DFT results

With DFT (r2SCAN), we obtain for the interface between Sc3Si5 and N-terminated diamond(110) an interface energy of 5.22 J/m².

Calculations on a hexagonal YCu5(0001)/orthorhombic RuP2(010) stack with r2SCAN+rVV10 (remark: this method failed a lab check: work of separation) yield a work of separation of 3.00 J/m².

With r2SCAN+rVV10, we obtain for an orthorhombic NiSi(111)/cubic Xe(100) stack (remark: this method failed a lab check: work of separation) a work of separation of 0.22 J/m².

With r2SCAN+rVV10, we obtain for Pt(001) on LaAlO3(10−10) (rhombohedral perovskite structure) a spacing of 1.86 Å.

Calculations on a cubic Ba3SnO(110)/tetragonal PdS(110) stack with r2SCAN+rVV10 yield a shortest distance across of 2.55 Å and an interface dipole of -3.94 eV.

Calculations on P-3m1 SrZn2As2(0001) on Fd-3m Ge(111) with r2SCAN+rVV10 with HSE06 band edges yield a valence offset (film less substrate) of -0.35 eV and a conduction offset (film less substrate) of 0.07 eV.

With r2SCAN+rVV10 with HSE06 band edges, we obtain for monolayer h-BN supported on Cr(110) an electron barrier of 1.904 eV and a hole barrier of 3.717 eV.

With DFT (r2SCAN), we obtain for the interface between V and AlGaN2(0001) an interface energy of -1.00 J/m².

Calculations on a hexagonal MoN(10-10)/cubic YPd3(100) stack with r2SCAN+rVV10 yield a work of separation of 3.05 J/m², a shortest distance across of 1.98 Å and a contact potential of -0.55 eV.

Calculations on Cu(001) on B-ended MgB2(10−14) (aluminium diboride structure) with r2SCAN+rVV10 yield a work of separation of 2.54 J/m², a work of adhesion (at most twice the metal's surface energy) of 2.54 J/m², a contact angle of 75 degrees and a spacing of 0.59 Å.

With r2SCAN+rVV10, we obtain for P-4m2 Ga2AsP(100) [zincblende (110)] on I41/a SrAu2O4(110) a work of separation of 2.60 J/m², a shortest distance across of 1.55 Å and an interface dipole of 0.61 eV.

With r2SCAN+rVV10, we obtain for a fcc Al(111)/orthorhombic PdF4(100) stack (remark: this method failed a lab check: work of separation) a work of separation of 2.55 J/m².

Calculations on a rhombohedral Ba2BiSbO6(01-12)/cubic PbS(100) stack with r2SCAN+rVV10 yield a shortest distance across of 2.39 Å.

With HSE06 with r2SCAN's spin-orbit shift, we obtain for a W0.75Mo0.25Te2/PtTeS van der Waals heterostructure (remark: unreliable, as it has next to no gap) a calculated lower sheet's gap of 1.230 eV and a calculated upper sheet's gap of 1.223 eV.

Calculations on P-3m1 ZrS2(0001) on P-62m CaAgP(10-10) with r2SCAN+rVV10 yield a work of separation of 0.90 J/m², a shortest distance across of 2.69 Å and an interface dipole of 2.05 eV.

Calculations on Fm-3m HoTe(100) on Pmc21 ScAlN2(010) [wurtzite (10-10)] with r2SCAN+rVV10 yield a shortest distance across of 2.23 Å and an interface dipole of 1.64 eV.

Calculations on a monoclinic AlGa3N4(010) [wurtzite (11-20)]/ε-GaSe(0001) stack with r2SCAN+rVV10 yield a work of separation of 0.29 J/m², a shortest distance across of 3.13 Å and an interface dipole of 0.34 eV.

Calculations on monoclinic HfO2(10-1) grown on tetragonal BaTiO3(110) with r2SCAN+rVV10 with HSE06 band edges yield a valence offset (film less substrate) of -0.24 eV and a conduction offset (film less substrate) of 2.14 eV.

Calculations on a TiO2(101) [P42/mnm]/cubic Ir(111) stack with r2SCAN+rVV10 (remark: it rests on a soft mode; an idealized interface; this method failed its lab check) yield an inverse interface capacitance with relaxed ions of -0.2 m²/F and an added equivalent oxide thickness with relaxed ions of -0.1 Å.

Calculations on Sr on InAs(110) with DFT (r2SCAN) yield an interface energy of -3.03 J/m².

With r2SCAN+rVV10, we obtain for a fcc Cu(111)/rhombohedral Ba3Nb2O8(0001) stack a shortest distance across of 1.96 Å and an interface dipole of 2.13 eV.

Calculations on Ca3Au on InAlAs2(110) with r2SCAN with HSE06 band edges (remark: this method failed its lab check) yield an electron barrier of 0.27 eV and a hole barrier of 1.09 eV.

Calculations on chalcopyrite CuAlTe2(103) grown on tetragonal CuGaTe2(103), fit 2 with r2SCAN+rVV10 with HSE06 band edges (remark: not checked against measurements) yield a valence offset (film less substrate) of -0.28 eV and a conduction offset (film less substrate) of 0.63 eV.

Calculations on the interface between Re3B and ZnO(10-10) with r2SCAN with HSE06 band edges (remark: this method failed its lab check) yield an electron barrier of -0.03 eV and a hole barrier of 2.53 eV.